Within r²SCAN, Cl in place of Co at the CoSi(001) (B20)/Ta(110) (bcc) coincidence interface (one solute per 1.15 nm² of interface, lattice-matched at 6:15 surface cells with a 1° twist, mismatch strain of 2.7% and -3.2% taken up by Ta) (remark: not checked against measurements; an idealized interface, with no sites tried inside the Ta; r2SCAN probably overstates its magnetism; the host has moments that may be an artifact; the interface was relaxed in a higher electronic state; the conductor would break within itself first) is found to have a free-surface segregation energy from a substitutional site in bulk CoSi (negative if bound) (solute on the CoSi fracture surface) of -7.76 eV.